Formula & Space group & Case & Functional & Remark & Result \\
\hline
BaCaBiBr & R-3m & neutral calcium vacancy, 32-atom supercell & r2SCAN+D4 & - & total magnetic moment per cell 2 Bohr magnetons; maximum local spin moment 0.293 Bohr magnetons \\
hexagonal LiO & - & copper incorporated on the lithium sublattice (site 2 of 2), 1/16 substitution & DFT (PBEsol) & doubtful: the moment doesn't fit the electron count, so bands are partly filled on this k-mesh & total magnetic moment per cell 1.229 Bohr magnetons; maximum local spin moment 0.187 Bohr magnetons \\
Ba3ZnN2O & P4/mmm & Si substituting for N, 1 in 8 & DFT (PBEsol) & doubtful: the moment doesn't fit the electron count, so bands are partly filled on this k-mesh & total magnetic moment per cell 0.599 Bohr magnetons; maximum local spin moment 0.098 Bohr magnetons \\
Ga3P2As & P3m1 & tin incorporated on the gallium sublattice (site 2 of 6), 1/24 substitution & r2SCAN meta-GGA & doubtful: the moment doesn't fit the electron count, so bands are partly filled on this k-mesh & total magnetic moment per cell 0.555 Bohr magnetons; maximum local spin moment 0.050 Bohr magnetons \\
Pd2OCl2 & I4_1/amd & neutral chlorine vacancy, 30-atom supercell & r2SCAN+rVV10 & - & total magnetic moment per cell 1 Bohr magnetons; maximum local spin moment 0.220 Bohr magnetons \\
MgPt3O6 & Cmmm & lithium incorporated on the magnesium sublattice, 1/4 substitution & mBEEF & doubtful & total magnetic moment per cell 0.333 Bohr magnetons; maximum local spin moment 0.082 Bohr magnetons \\
LaFe2Si & R3m & neutral silicon vacancy, 32-atom supercell & r2SCAN+rVV10 & doubtful & total magnetic moment per cell 30.88 Bohr magnetons \\
InVO4-V & - & hydrogen incorporated on the oxygen sublattice (4-fold site), 1/32 substitution & HSE06 hybrid DFT & - & total magnetic moment per cell 1 Bohr magnetons; maximum local spin moment 0.782 Bohr magnetons \\
Magnéli phase Ti5O9 & - & carbon incorporated on the oxygen sublattice (site 8 of 9), 1/18 substitution & HSE12s & - & total magnetic moment per cell 2 Bohr magnetons; maximum local spin moment 0.648 Bohr magnetons \\
La2PoH4 & R-3m & neutral hydrogen vacancy (6-fold site), 49-atom supercell & N12 & - & total magnetic moment per cell 1 Bohr magnetons; maximum local spin moment 0.087 Bohr magnetons \\
Ga2Ge2O7 & C2/m & indium incorporated on the germanium sublattice, 1/6 substitution & DFT-LDA & - & total magnetic moment per cell 0.984 Bohr magnetons; maximum local spin moment 0.103 Bohr magnetons \\
Sr2HgO2Br2 & C2/m & neutral strontium vacancy, 28-atom supercell & r2SCAN meta-GGA & - & total magnetic moment per cell 2 Bohr magnetons; maximum local spin moment 0.618 Bohr magnetons \\
MgSc2VO6 & P1 & neutral interstitial vanadium, 30-atom supercell & r2SCAN meta-GGA & - & total magnetic moment per cell 6 Bohr magnetons; maximum local spin moment 1.550 Bohr magnetons \\
montebrasite (LiHAlPO5) & - & neutral antisite lithium on the aluminum sublattice (site 1 of 2), 36-atom supercell & r2SCAN meta-GGA & - & total magnetic moment per cell 2 Bohr magnetons; maximum local spin moment 0.233 Bohr magnetons \\
galena (PbS) & Fm-3m & Sb substituting for S, 6.25% Sb & DFT-LDA & doubtful & total magnetic moment per cell 0.000 Bohr magnetons; maximum local spin moment 0.000 Bohr magnetons \\
BaNiO3 & P6_3mc & selenium incorporated on the nickel sublattice, 1/6 substitution & PBEsol+U & - & total magnetic moment per cell 2 Bohr magnetons; maximum local spin moment 1.707 Bohr magnetons \\
K2RuBr6 & C2/m & neutral potassium vacancy, 36-atom supercell & r2SCAN+rVV10 & - & total magnetic moment per cell 9 Bohr magnetons; maximum local spin moment 1.649 Bohr magnetons \\
Cu2MnSiSe4 & Pmn21 & Bi substituting for Si, 1 in 4 & rVV10+U & - & total magnetic moment per cell 19 Bohr magnetons; maximum local spin moment 4.508 Bohr magnetons \\
AgInPtO4 & Imma & lead incorporated on the indium sublattice, 1/4 substitution & SCAN+rVV10 & doubtful: the moment doesn't fit the electron count, so bands are partly filled on this k-mesh & total magnetic moment per cell 0.667 Bohr magnetons; maximum local spin moment 0.094 Bohr magnetons \\
CaWO4 & I41/amd & V substituting for W, 1 in 6 & r2SCAN meta-GGA & - & total magnetic moment per cell 1 Bohr magnetons; maximum local spin moment 0.240 Bohr magnetons \\
NaGaGeO4 & I-4 & neutral germanium vacancy, 35-atom supercell & r2SCAN+D3(BJ) & - & total magnetic moment per cell 4 Bohr magnetons; maximum local spin moment 0.855 Bohr magnetons \\
CsC2O2 & C2/m & neutral interstitial cesium, 40-atom supercell & WC & - & total magnetic moment per cell 1 Bohr magnetons; maximum local spin moment 0.136 Bohr magnetons \\
MgSc2GeO6 & R3 & neutral Mg-on-Sc antisite (site 1 of 2), 40-atom cell & MS2 & - & total magnetic moment per cell 1 Bohr magnetons; maximum local spin moment 0.128 Bohr magnetons \\
AlBNP & R3m & neutral boron vacancy, 64-atom supercell & DFT-LDA & doubtful & total magnetic moment per cell 0.032 Bohr magnetons; maximum local spin moment 0.003 Bohr magnetons \\
InGaWO6 & P-42_1m & neutral tungsten vacancy, 36-atom supercell & r2SCAN meta-GGA & - & total magnetic moment per cell 6 Bohr magnetons; maximum local spin moment 0.889 Bohr magnetons \\
Ca2Cr2O5 & Cm & magnesium incorporated on the chromium sublattice (4-fold site), 1/8 substitution & r2SCAN+rVV10 & not the ground state & total magnetic moment per cell 20 Bohr magnetons; maximum local spin moment 2.515 Bohr magnetons \\
Cs2Ga3 & Fmmm & neutral gallium vacancy (4-fold site), 30-atom supercell & DFT (PBEsol) & doubtful & total magnetic moment per cell 0.231 Bohr magnetons; maximum local spin moment 0.027 Bohr magnetons \\
ZnAu2F8 & P2_1/c & silver incorporated on the zinc sublattice, 1/4 substitution & PBEsol+D3 & - & total magnetic moment per cell 1 Bohr magnetons; maximum local spin moment 0.457 Bohr magnetons \\
CoVO4 & C2/m & Hf substituting for V, 1 in 6 & r2SCAN meta-GGA & - & total magnetic moment per cell 1 Bohr magnetons; maximum local spin moment 0.749 Bohr magnetons \\
P2S5 & C2/c & Si substituting for P, 1 in 8 & vdW-DF2 & - & total magnetic moment per cell 1 Bohr magnetons; maximum local spin moment 0.338 Bohr magnetons \\
Li2MgRuO4 & P2/m & neutral oxygen vacancy (next to 3 Li, 1 Mg and 2 Ru), 32-atom supercell & r2SCAN meta-GGA & - & total magnetic moment per cell 8 Bohr magnetons; maximum local spin moment 1.357 Bohr magnetons \\
MgP2 & Cmce & lead incorporated on the phosphorus sublattice (3-fold site), 1/48 substitution & DFT (PBEsol) & doubtful & total magnetic moment per cell 0.500 Bohr magnetons; maximum local spin moment 0.067 Bohr magnetons \\